cubic SrS (100)/SiO2 (001) [I-42d] interface by r²SCAN+rVV10 → work of separation 0.50 J/m², interface dipole -1.47 eV
cubic BAs (110)/trigonal GeO2 (10-11) interface by r²SCAN+rVV10 → work of separation 1.08 J/m², interface dipole -0.13 eV
tetragonal NbAs (001)/monoclinic Sc2Si2O7 (010) interface by r²SCAN+rVV10 (remark: this method failed a lab check: work of separation) → work of separation 0.56 J/m²
cubic PbTiO3 (100)/perovskite KMgH3 (100) interface by r²SCAN+rVV10 → work of separation 1.65 J/m², interface dipole 1.96 eV
tetragonal NbAs (001)/tetragonal MoO2 (001) interface by r²SCAN+rVV10 (remark: the work of separation and contact potential missed their lab checks) → work of separation 2.43 J/m², contact potential 0.20 eV
hexagonal AuSn (0001)/C40 NbGe2 (0001) interface by r²SCAN+rVV10 (remark: the work of separation and contact potential missed their lab checks) → work of separation 1.86 J/m², contact potential -0.27 eV
Im-3 IrSb3(110) on P-3m1 CaZn2P2(10-11) by r²SCAN+rVV10 → work of separation 1.20 J/m², interface dipole 0.39 eV
Cmcm ZrSi2(010) on P4/nmm LaSF(001) by r²SCAN+rVV10 (remark: this method failed a lab check: work of separation) → work of separation 1.32 J/m²
cubic MgTe2 (100)/cubic In2O3 (100) interface by r²SCAN+rVV10 → work of separation 1.12 J/m², interface dipole -0.41 eV
Cmc21 SrBi2Ta2O9(100) on Pm-3m LaAlO3(110) by r²SCAN+rVV10 → work of separation 1.27 J/m², interface dipole -1.20 eV
Zn (0001)/TiO2 (110) (rutile type) interface by r²SCAN+rVV10 (remark: this method failed a lab check: a work of adhesion's change between two substrates) → work of separation 0.61 J/m², work of adhesion (at most twice the metal's surface energy) 0.61 J/m², contact angle 87 degrees
Tl (0001)/Si3N4 (10−10) (α-silicon nitride type) interface by r²SCAN+rVV10 (remark: this method failed its lab check) → work of separation 0.95 J/m², work of adhesion (at most twice the metal's surface energy) 0.94 J/m², contact angle 0 degrees
cubic PtAl (100)/cubic AlP (100) interface by r²SCAN+rVV10 (remark: this method failed a lab check: work of separation) → work of separation 1.76 J/m²
P3121 AlPO4(10-10) on Fm-3m HfO2(110) by r²SCAN+rVV10 → work of separation 1.18 J/m², interface dipole 1.32 eV
cubic Fe4N (100)/tetragonal NbP (001) interface by r²SCAN+rVV10 (remark: the work of separation and contact potential missed their lab checks) → work of separation 3.86 J/m², shortest distance across 2.23 Å, contact potential -0.24 eV
SiO2 (100) [I-42d]/tetragonal AlInP2 (100) [zincblende (110)] interface by r²SCAN+rVV10 → work of separation 1.39 J/m², interface dipole -0.09 eV
monoclinic CoGe (001)/orthorhombic PtGe2 (010) interface by r²SCAN+rVV10 (remark: the work of separation and contact potential missed their lab checks) → work of separation 2.55 J/m², contact potential -0.33 eV
rhombohedral AlF3 (0001)/monoclinic Ta2O5 (100) interface by r²SCAN+rVV10 → work of separation 1.27 J/m², interface dipole 1.93 eV
cuprite Cu2O (110)/tetragonal XeIF7 (112) interface by r²SCAN+rVV10 → work of separation 1.14 J/m²
cubic BeS (110)/SiO2 (110) [I-42d] interface by r²SCAN+rVV10 → work of separation 0.62 J/m², interface dipole -0.02 eV
Fd-3m ZnGa2O4(100) on I-4 Cu2ZnGeTe4(001) by r²SCAN+rVV10 → work of separation 0.97 J/m², shortest distance across 1.94 Å
tetragonal WO3 (001)/sulvanite-type Cu3VSe4 (100) interface by r²SCAN+rVV10 → work of separation 0.39 J/m², interface dipole 0.03 eV
P-3m1 PtTe2(0001) on I41md NbP(001) by r²SCAN+rVV10 (remark: the work of separation and contact potential missed their lab checks) → work of separation 0.88 J/m², contact potential -0.13 eV
cubic LaTe (100)/SiO2 (110) [I-42d] interface by r²SCAN+rVV10 (remark: this method failed a lab check: work of separation) → work of separation 0.62 J/m²